Computed values

Compound	System	Functional	Remark	Result
O vacancy with added NH near the interface of amorphous HfO2 on amorphous SiO2	distance from interface 1 into the amorphous HfO2: 0.3 Å	HISS	one site in one model; a lower structure may be missing; not checked against measurements	passivation reaction energy (negative if exothermic) exchanging atoms with N2 molecules and H2 molecules (Fermi level at mid-gap of amorphous HfO2) -1.79 eV; passivation reaction energy (negative if exothermic) from NH3, releasing H2 (Fermi level at mid-gap of amorphous HfO2) -0.57 eV
dangling bond on a Ge atom bonded to three Ge, with added NH2, near the interface of GeO2 on Ge(001)	Ge side of interface 1, d = 0.8 Å	DFT-r2SCAN	one site in one model; the site was built around H, so may be tight; a lower structure may be missing; not checked against measurements	passivation reaction energy (negative if exothermic) exchanging atoms with N2 molecules and H2 molecules (Fermi level at mid-gap of Ge) -0.94 eV; passivation reaction energy (negative if exothermic) from NH3, releasing 1/2 H2 (Fermi level at mid-gap of Ge) 0.05 eV
Si dangling bond (backed by two Si and one Ge) with added NH2 near the interface of SiO2 on Si0.5Ge0.5(001) strained to Si	0.8 Å deep in Si0.5Ge0.5, measured from interface 2	DFT-r2SCAN	one site in one model; the site was built around H, so may be tight; a lower structure may be missing; its depth differs with its charge; not checked against measurements	passivation reaction energy (negative if exothermic) exchanging atoms with N2 molecules and H2 molecules (Fermi level at mid-gap of Si0.5Ge0.5) -2.00 eV; passivation reaction energy (negative if exothermic) from NH3, releasing 1/2 H2 (Fermi level at mid-gap of Si0.5Ge0.5) -1.01 eV
O vacancy with added NH near the interface of amorphous Al2O3 on amorphous InGaZnO4	distance from interface 1 into the amorphous InGaZnO4: 6.4 Å	DFT-HSE06	one site in one model; the defect moves or rebonds away from this site; a lower structure may be missing; the passivant doesn't stay bonded at the defect; includes a wider rearrangement of the stack; an unsure charge correction; its depth differs with its charge; not checked against measurements	passivation reaction energy (negative if exothermic) exchanging atoms with N2 molecules and H2 molecules (Fermi level at mid-gap of amorphous InGaZnO4) 0.18 eV; passivation reaction energy (negative if exothermic) from NH3, releasing H2 (Fermi level at mid-gap of amorphous InGaZnO4) 1.29 eV